Calculated properties

gaseous In(C5Me5)Me, name: methyl(pentamethylcyclopentadienyl)indium by G0W0@ωB97X-D3(BJ)//ωB97X-D3(BJ) (remark: not checked against measurements) → binding energy of occupied level 19 (counted from the highest, with levels of like energy grouped) 21.4 eV, binding energy of occupied level 20 (counted from the highest, with levels of like energy grouped) 22.3 eV, binding energy of occupied level 21 (counted from the highest, with levels of like energy grouped) 22.8 eV, binding energy of occupied level 22 (counted from the highest, with levels of like energy grouped) 23.2 eV, binding energy of occupied level 23 (counted from the highest, with levels of like energy grouped) 23.4 eV, binding energy of occupied level 24 (counted from the highest, with levels of like energy grouped) 24.1 eV
Si- and Ti-codoped o-HfO<sub>2</sub> (Pca2₁), Si at 3.12% and Ti at 3.12% of the cation sublattice, σ = 0, Hf<sub>30</sub>SiTiO<sub>64</sub> SQS (one configuration), homogeneous P reversal through Pbcm, O anions traversing the metal planes by DFT-r2SCAN (remark: the same calculation in r2SCAN+rVV10 missed its lab check; real films switch at far lower fields) → intrinsic coercive field from the path's steepest slope (forward) 20.4 MV/cm, intrinsic coercive field from the path's steepest slope (backward) 20.1 MV/cm
Al3Sc (Pm-3m), randomly placed W atoms on Al sites, 5.8 per 100 lattice sites, or 8% of the Al sites by r2SCAN on PBEsol geometries → rough share of the projected density of states at the Fermi level (on Sc) 51 %, rough share of the projected density of states at the Fermi level (on Al) 21 %, rough share of the projected density of states at the Fermi level (on W) 28 %
2H-aluminum nitride, substitutional scandium on the aluminum site paired with substitutional lithium on the aluminum site (Sc<sub>Al</sub>–Li<sub>Al</sub>), charge state -2 by DFT-r2SCAN → Bader charge of N (one atom 3.4 Å from the defect's centre) -2.29 e, Bader charge of Al (one atom 3.7 Å from the defect's centre) 2.39 e, Bader charge of Al (mean over 2 atoms 4.0 Å from the defect's centre) 2.40 e, Bader charge of Al (mean over 2 atoms 4.3 Å from the defect's centre) 2.39 e
near-interfacial O vacancy in the am-Al<sub>2</sub>O<sub>3</sub>/SnO(001) heterostructure, SnO side of interface 2, depth 7.6 Å, 4 Sn first neighbours by HSE06+D3(BJ) (remark: one site in one model) → net spin moment (charge state +2) 0.00 μB, shortest distance across the vacancy, Sn-Sn (charge state +2) 3.81 Å
amorphous phase of In-Ga-Zn-O with 2:1:1 cation stoichiometry, O atom (neighbours Ga at 1.91 Å (which has 4 O), Zn at 1.99 Å (4 O), Zn at 2.06 Å (4 O), In at 2.27 Å (5 O); 2.94 Å from the defect) at an O vacancy with one H 2.0 Å away (charge 0; as H on metal; the missing O was bonded to 2 In and 2 Zn; the metals nearest to the vacant site are In at 2.1 Å, In at 2.2 Å, Zn at 2.2 Å, Zn at 2.4 Å and Zn at 3.4 Å) by HSE06 on r2SCAN geometries (remark: a learned potential made the glass; it may ionize in a larger cell; this form is never the stable one in HSE06) → net s spin on the atom (in its PAW sphere) 0.009 electrons, net p spin on the atom (in its PAW sphere) 0.043 electrons
reaction Si3H8* + F* → SiH3SiH2SiH2* + HF* on Ru/Si-terminated CsCl-type RuSi(110) precovered with 12.3 F per nm², supercell area of 0.97 nm² by RPBE//rev-vdW-DF2 (remark: the layer has a lower arrangement that the search missed; the barrier may be too high, as the path starts above the reactants' lowest state; the surface itself rearranges; the layer rearranges into a lower form than its reference; may include a further rebuilding of the surface; the clean surface was searched harder than the layer) → energy of the transition state less that on the clean surface, both relative to the gas 4.57 eV
H-passivated InN(0001), except at the reaction site, reaction Ga(CH3)3(g) + NH2* → NH(Ga(CH3)2)* + CH4(g) (exchange with a surface group; the two bonds swap partners) at a surface In atom, 3/4 ML H, with an H-terminated In neighbour, 1.30 nm² supercell by r2SCAN+rVV10 (remark: not checked against measurements; other bonds change too; the surface rearranged as it relaxed) → activation barrier (from the start of the path) 2.03 eV, transition-state energy (relative to the separated reactants) 0.43 eV, reverse barrier (from the adsorbed products) 1.33 eV
unsupported (110) slab of rutile GeO<sub>2</sub> (space group P42/mnm) containing 6 cation layers, 2×1 cell, bare, 2 Al_Ge + 1 V_O per 36 Å² cell, dopants in the second cation layer by one-shot HSE06 on r2SCAN+rVV10 orbitals and geometries (remark: not checked against measurements; the k-mesh can miss a band edge) → ionisation energy (face near the dopants) 6.86 eV, ionisation energy (far face) 9.04 eV, electron affinity (face near the dopants) 4.97 eV, electron affinity (far face) 7.15 eV, computed band gap (counting any surface states) 1.9 eV
Ni3Si (Pm-3m), Y migration by the vacancy mechanism, on Ni's site, paired with a vacancy of Ni by RPBE on r2SCAN geometries (remark: the same calculation in r2SCAN missed its lab check) → activation energy of diffusion at a fixed vacancy concentration 0.51 eV
clean monoclinic HfO<sub>2</sub>(-111) surface, surface Hf atom (bonded to 6 O and H; 1.4 Å below the adsorbate-free surface's top heavy atom) beside intact adsorbed SiH3(NiPr2), areal coverage of 0.76 per square nanometer by r2SCAN on r2SCAN+rVV10 geometries (remark: at best metastable, as a reacted form is lower) → Bader charge of Hf (ground state) 2.60 e, Bader charge of Hf (with the core hole, counting its charge) 2.70 e
SiCl2CH3 adsorbed on Mo/Si-terminated tetragonal MoSi2(110) by rev-vdW-DF2 → net Bader charge on the adsorbate -0.55 e, work function change on adsorption (one adsorbate per 1.25 nm²) 0.00 eV, highest harmonic wavenumber of the adsorbate 3038 cm-1